First-principles data

Mg5Y [R32], (10-10) slab, 4.8 Å slab by r²SCAN → theoretical band gap E_g 0.00 eV
La2CuZn4Ga3 [P-4m2], neutral H interstitial, 30-atom cell, from the pure elements by PBEsol → formation energy E_f -0.55 eV
CrRh [P4/mmm], (110) slab, 5.5 Å slab by r²SCAN → magnetic moment per atom 1.78 Bohr magnetons per atom
Ti2NbGe [P21/m] by r²SCAN → theoretical band gap E_g 0.00 eV